Calculated properties

PBEsol gives CaAgCoAs2 in I-4m2 (remark: not the ground state) a lattice constant a of 4.142 Å, a lattice constant c of 10.60 Å, a density of 6.513 g/cm³, a mean distance to the nearest neighbour of 2.627 Å and a shortest distance between two atoms of 2.485 Å.
r2SCAN gives ordered In0.5Ga0.5Sb in P-4m2, No. 115 a lattice constant a of 4.493 Å and a lattice constant c of 12.67 Å.